First-principles data

We ran EAM (force field) on AlW2 [P-3m1] and found that its elastic stiffness constant C44 is 58.62 GPa, its Poisson's ratio from the Hill-averaged bulk and shear moduli is 0.341, its longitudinal acoustic velocity (polycrystalline average) is 4.878 km s⁻¹, its aggregate shear-wave velocity V_S is 2.395 km s⁻¹ and its θ_D^el is 311.0 K.

When MnMoV2 [F-43m] is calculated with HSE06 hybrid DFT, the elastic stiffness constant C44 is 57.42 GPa, the Poisson's ratio from the Hill-averaged bulk and shear moduli is 0.345, the longitudinal acoustic velocity (polycrystalline average) is 6.730 km s⁻¹, the aggregate shear-wave velocity V_S is 3.276 km s⁻¹ and the θ_D^el is 468.7 K.